DFT results

r²SCAN shifted to the HSE06 gap + spin-orbit coupling gives hexagonal lead sulfide (space group P6$_{3}$/mmc) a theoretical absorption onset energy minus bandgap of 0.04 eV, a direct absorption edge (α = 10 μm⁻¹) of 1.92 eV and an ideal solar cell efficiency for a 0.5 μm thick absorber with direct absorption only of 31.8 %. r²SCAN+rVV10 gives rhombohedral CdCl$_{8}$In$_{3}$Na$_{3}$ (space group R-3m) an electric field gradient (EFG) V$_{zz}$ at sodium nuclei of 0.22 ×10²¹ V/m², an EFG asymmetry parameter η at the Na site of 0.11, a Na quadrupolar coupling constant C$_{Q}$ (absolute value) of 0.548 MHz, a highest NQR transition frequency for Na of 0.275 MHz, an electric field gradient (EFG) V$_{zz}$ at cadmium nuclei of 0.57 ×10²¹ V/m² and an EFG asymmetry parameter η at the Cd site of 0.00. r²SCAN predicts that rhombohedral Eu$_{2}$HN (space group R-3m) has a site-projected magnetic moment of Eu of 6.60 Bohr magnetons and a site-projected magnetic moment of N of -0.22 Bohr magnetons. r²SCAN + spin-orbit coupling predicts that orthorhombic BrI$_{2}$Sc (space group Immm) has a spin splitting of the valence band of 0.00 meV, a valence-band spin-splitting coefficient α of 0.00 eV Å, a SOC-induced conduction-band spin splitting of 0.00 meV and a conduction band spin splitting parameter α$_{c}$ of 0.00 eV Å. r²SCAN+rVV10 predicts that BaSr2Ir (space group Cmcm) (remark: metallic, and in good metals electrons carry most of the heat) has a B/G of 1.82, a longitudinal acoustic velocity of 2.52 km/s, a transverse speed of sound of 1.42 km/s, an average elastic wave velocity v$_{m}$ of 1.58 km/s, a Debye temperature of 140 K and a minimum lattice thermal conductivity κ$_{min}$ of 0.26 W/(m·K). r²SCAN gives tetragonal AgY$_{4}$ (space group I4/mmm) (remark: metallic, and in good metals electrons carry most of the heat) a B/G of 1.76, a longitudinal acoustic velocity of 3.96 km/s, a transverse speed of sound of 2.25 km/s, an average elastic wave velocity v$_{m}$ of 2.50 km/s, a Debye temperature of 241 K and a minimum lattice thermal conductivity κ$_{min}$ of 0.49 W/(m·K). r²SCAN shifted to the HSE06 gap predicts that orthorhombic Nb$_{2}$O$_{15}$Ti$_{2}$Y$_{4}$ (space group Imm2) has a n (E ∥ a, λ = 589 nm) of 2.34, a n$_{b}$(589 nm) of 2.27 and a refractive index at 589 nm for light polarized along c of 2.27. r²SCAN+rVV10 predicts that triclinic C$_{16}$H$_{16}$N$_{2}$S$_{2}$ (space group P-1) has a m$_{e}$* (25° from a*) of 4.4 m_e, an effective electron mass at 19° to the c direction of 18 m_e and an effective electron mass at 17° to the [1−1−1] direction of 21 m_e.